First-principles data

Compound & Symmetry & Functional & Magnetization M [μB/atom] \\
\hline
lithium manganese dioxide & P2/c & hybrid DFT (HSE06) & 0.00 \\
MnInAl2 & I4/mmm & LDA+SOC & 0.51 \\